Calculated properties

crystal; space group; case; functional; remark; result
In2Zr4N; I4_1/amd, #141; -; LDA; -; DOS near EF (about ±0.4 eV) 0.631 states/eV per atom
Al6Ni4CoIr; I4mm, #107; neutral nickel antisite on the aluminum site (Ni(Al)) (next to 6 Al, 2 Co, 2 Ir and 4 Ni), 24-atom supercell; r2SCAN; -; DOS near EF (about ±0.4 eV) 0.575 states/eV per atom
CuTiZr; P4/nmm, #129; -; PBEsol; -; "DOS near EF (about ±0.4 eV) 0.925 states/eV per atom; Hill shear modulus 42.45 GPa; Hill Young's modulus EH 114.0 GPa; C11 150.6 GPa; C12 106.9 GPa; C13 92.07 GPa"
SnNiPdZr; F-43m, #216; hafnium on the zirconium site (Hf(Zr)), 1 of 8 replaced; PBEsol; -; DOS near EF (about ±0.4 eV) 0.509 states/eV per atom
trimanganese silicide; Fm-3m, #225; copper on the manganese site (Cu(Mn)) (next to 8 Mn), 1 of 24 replaced; PBEsol; -; "DOS near EF (about ±0.4 eV) 1.098 states/eV per atom; spin polarisation in the vicinity of the Fermi level 28.63 %; M_tot per cell 17.82 Bohr magnetons; maximum spin magnetic moment on a single atom 1.985 Bohr magnetons"
rhombohedral antimony; -; -; PBEsol; doubtful; DOS near EF (about ±0.4 eV) 0.185 states/eV per atom
TaMo2VS8; Pmm2, #25; neutral molybdenum-site vacancy (v(Mo)) (site 1 of 2), 24-atom supercell; BEEF-vdW; -; "DOS near EF (about ±0.4 eV) 0.510 states/eV per atom; spin polarisation in the vicinity of the Fermi level 4.64 %; M_tot per cell 0.809 Bohr magnetons; maximum spin magnetic moment on a single atom 0.421 Bohr magnetons"
Pt5NiAs; Pmmm; -; HSEsol; doubtful: the run may have ended in a false, metastable or unconverged electronic or spin state; "DOS near EF (about ±0.4 eV) 0.379 states/eV per atom; maximum spin magnetic moment on a single atom 1.551 Bohr magnetons"
NiZr3Hf3Sb2; P31m, #157; neutral nickel antisite on the hafnium site (Ni(Hf)), 27-atom supercell; PBEsol; -; DOS near EF (about ±0.4 eV) 0.712 states/eV per atom
Au4Sc; C2/m, #12; -; r2SCAN+rVV10; doubtful: the average over energy may be far from the value at the Fermi level itself, and can even change the other way; DOS near EF (about ±0.4 eV) 0.261 states/eV per atom
AlBa3O5; I4/mcm, #140; zinc on the aluminum site (Zn(Al)), 1 of 8 replaced; vdW-DF-cx; -; DOS near EF (about ±0.4 eV) 0.886 states/eV per atom
IrRh2NiAl4; R-3m; neutral Ir vacancy, 32-atom cell; r2SCAN; -; DOS near EF (about ±0.4 eV) 0.398 states/eV per atom
AgTi2; I4/mmm, #139; -; SCAN+rVV10; -; DOS near EF (about ±0.4 eV) 0.725 states/eV per atom
NiAs-type cobalt monoantimonide; -; -; LDA; -; DOS near EF (about ±0.4 eV) 0.756 states/eV per atom
Fe2YBa3O9; P-3m1, #164; neutral interstitial barium (Ba(i)), 30-atom supercell; r2SCAN; -; "DOS near EF (about ±0.4 eV) 0.057 states/eV per atom; M_tot per cell 16 Bohr magnetons; maximum spin magnetic moment on a single atom 3.748 Bohr magnetons"
Zr2InC; R-3m; Ag substituting for In, 1 in 7; HSE06; -; DOS near EF (about ±0.4 eV) 0.315 states/eV per atom